First-principles data

When Pb3SnO8 in Immm is calculated with PBE+D3 (remark: doubtful: the cell and its end members may not have kept one structure), the energy relative to the composition-weighted average of PbO2 and SnO2 in their P42/mnm forms is 9.459 meV per atom.